Simulation summary

Compound & Case & Functional & Remark & Result \\
\hline
Al_Cu substitutional defect at the (112) symmetric [1-10]-tilt grain boundary in θ-CuAl$_{2}$ & one antisite atom per 0.83 nm² & r²SCAN & not checked against measurements; the fracture surfaces are metastable & Rice-Wang change in the work of separation per antisite atom (negative if embrittling) (antisite atom at its most stable site on either fracture surface) -0.45 eV; change in the work of separation per area (antisite atom at its most stable site on either fracture surface) -0.09 J/m²; free-surface segregation energy from a substitutional site in bulk CuAl2 (negative if bound) (antisite atom at its most stable site on either fracture surface) -0.65 eV \\
Si-site W at the symmetric tilt grain boundary with (114) boundary plane and [1-10] tilt axis in C11b WSi$_{2}$ & one antisite atom per 0.82 nm² & r²SCAN & not checked against measurements; the fracture surfaces are metastable & Rice-Wang change in the work of separation per antisite atom (negative if embrittling) (antisite atom at its most stable site on either fracture surface) 0.18 eV; change in the work of separation per area (antisite atom at its most stable site on either fracture surface) 0.04 J/m²; free-surface segregation energy from a substitutional site in bulk WSi2 (negative if bound) (antisite atom at its most stable site on either fracture surface) -3.07 eV \\
Mo substituting for Si at the coincidence interface of tetragonal MoSi2(110) with Si-terminated 3C-SiC(111) & one antisite in an interface area of 0.71 nm², surface-cell ratio 4:9, relative rotation 0.1°, mismatch accommodated in SiC (-2%, -2.3%) & RPBE & the same calculation in r2SCAN missed its lab check; an idealized interface, with no sites tried inside the SiC & Rice-Wang change in the work of separation per antisite atom (negative if embrittling) (antisite atom on the MoSi2 fracture surface) 0.45 eV \\
Co substituting for Si at the B20 CoSi(001)/N-terminated TiN(111) coincidence interface & one antisite in an interface area of 1.15 nm², surface-cell ratio 6:15, relative rotation 0°, mismatch accommodated in TiN (1.5%, -2.4%) & GGA-PBEsol & the same calculation in r2SCAN missed its lab check; an idealized interface, with no sites tried inside the TiN; the interface was relaxed in a higher electronic state & Rice-Wang change in the work of separation per antisite atom (negative if embrittling) (antisite atom on the CoSi fracture surface) 0.60 eV \\
Si substituting for W at the coincidence interface of tetragonal WSi2(110) with Ta-terminated WC-type TaN(0001) & one antisite atom per 0.71 nm², matched at 4:9 surface cells, rotated by 0.2°, TaN strained by 3.1% and 2.3% & GGA-PBEsol & the same calculation in r2SCAN missed its lab check; an idealized interface, with no sites tried inside the TaN; the conductor would break within itself first & Rice-Wang change in the work of separation per antisite atom (negative if embrittling) (antisite atom on the WSi2 fracture surface) -0.76 eV \\
Si substituting for Co at the coincidence interface of Si-terminated CoSi2(111) with bcc Ta(110) & one antisite atom per 1.22 nm², matched at 5:8 surface cells, rotated by 24.7°, Ta strained by 0.5% and -1.5% & r²SCAN & this method missed its lab check; an idealized interface, with no sites tried inside the Ta; the conductor would break within itself first & Rice-Wang change in the work of separation per antisite atom (negative if embrittling) (antisite atom on the CoSi2 fracture surface) -1.47 eV; change in the work of separation per area (antisite atom on the CoSi2 fracture surface) -0.19 J/m² \\
Ni substituting for Si at the coincidence interface of Pnma NiSi(010) with Ta-terminated WC-type TaN(0001) & one antisite in an interface area of 1.42 nm², surface-cell ratio 5:19, relative rotation 7.4°, mismatch accommodated in TaN (3.5%, -3%) & RPBE & the same calculation in r2SCAN missed its lab check; an idealized interface, with no sites tried inside the TaN; the conductor would break within itself first & Rice-Wang change in the work of separation per antisite atom (negative if embrittling) (antisite atom on the NiSi fracture surface) 0.00 eV \\
Si substituting for Co at the coincidence interface of Si-terminated CoSi2(111) with β-Si3N4(0001) & one antisite atom per 0.49 nm², matched at 4:1 surface cells, rotated by 0°, Si3N4 strained by -1.2% and -1.2% & GGA-PBEsol & the same calculation in r2SCAN missed its lab check; an idealized interface, with no sites tried inside the Si3N4; the fracture surfaces are metastable & Rice-Wang change in the work of separation per antisite atom (negative if embrittling) (antisite atom on the CoSi2 fracture surface) -0.34 eV \\
Ni substituting for Al at the Σ7 (321)[-111] symmetric tilt grain boundary in CsCl-type NiAl & one antisite atom per 0.92 nm² & RPBE & not checked against measurements & Rice-Wang change in the work of separation per antisite atom (negative if embrittling) (antisite atom at its most stable site on either fracture surface) 0.53 eV \\
Sc substituting for Al at the Σ3 (112)[1-10] symmetric tilt grain boundary in L12 Al3Sc & one antisite atom per 1.64 nm² & RPBE & not checked against measurements; the cut leaves faces that lie above the crystal's plain ones & Rice-Wang change in the work of separation per antisite atom (negative if embrittling) (antisite atom at its most stable site on either fracture surface) -0.08 eV \\
Si substituting for Ni at the coincidence interface of Pnma NiSi(010) with two sheets of graphene & 1 antisite/1.13 nm², 4:21 surface cells, 12.6° twist, 2.4% and 1% graphene strain & r²SCAN+rVV10 & the same calculation in r2SCAN missed its lab check; an idealized interface, with no sites tried inside the graphene & Rice-Wang change in the work of separation per antisite atom (negative if embrittling) (antisite atom on the NiSi fracture surface) -0.16 eV; change in the work of separation per area (antisite atom on the NiSi fracture surface) -0.02 J/m² \\
Si substituting for Co at the coincidence interface of B20 CoSi(001) with Ti(0001) & interfacial area of 1.15 nm² per antisite, 6:15 surface-cell matching, rotated 0°, strains of 3.4% and -0.5% applied to Ti & RPBE & the same calculation in r2SCAN missed its lab check; an idealized interface, with no sites tried inside the Ti; the partner has distorted; a lower, rearranged form isn't counted; the interface was relaxed in a higher electronic state; the conductor would break within itself first & Rice-Wang change in the work of separation per antisite atom (negative if embrittling) (antisite atom on the CoSi fracture surface) -0.45 eV \\
Si substituting for Ti at the coincidence interface of C54 TiSi2(001) with bcc Ta(110) & one antisite atom per 1.18 nm², matched at 6:15 surface cells, rotated by 10.7°, Ta strained by 1.6% and 0.2%, with a the shortest axis and c the longest & r²SCAN & this method missed its lab check; an idealized interface, with no sites tried inside the Ta; the conductor would break within itself first & Rice-Wang change in the work of separation per antisite atom (negative if embrittling) (antisite atom on the Ta fracture surface) -1.12 eV; change in the work of separation per area (antisite atom on the Ta fracture surface) -0.15 J/m² \\
Rh substitution for Al at the coincidence-lattice interface between RhAl(110) and O-terminated α-quartz SiO$_{2}$(0001) & one antisite in an interface area of 1.25 nm², surface-cell ratio 10:6, relative rotation 0°, mismatch accommodated in SiO$_{2}$ (0.9%, -1.1%) & GGA-PBEsol & the same calculation in r2SCAN missed its lab check; an idealized interface, with no sites tried inside the SiO2; the partner has distorted; the conductor would break within itself first; the fracture surfaces are metastable; the bare oxygen-rich face may have a lower form & Rice-Wang change in the work of separation per antisite atom (negative if embrittling) (antisite atom on the RhAl fracture surface) -1.68 eV \\
Mo substituting for Si at the (114)[1-10] symmetric tilt grain boundary in C11b MoSi2 & one antisite atom per 0.81 nm² & GGA-PBEsol & not checked against measurements; the fracture surfaces are metastable & Rice-Wang change in the work of separation per antisite atom (negative if embrittling) (antisite atom at its most stable site on either fracture surface) 0.70 eV \\
Al substituting for Ru at the Σ7 (321)[-111] symmetric tilt grain boundary in CsCl-type RuAl & one antisite atom per 1.00 nm² & RPBE & not checked against measurements & Rice-Wang change in the work of separation per antisite atom (negative if embrittling) (antisite atom at its most stable site on either fracture surface) -1.06 eV \\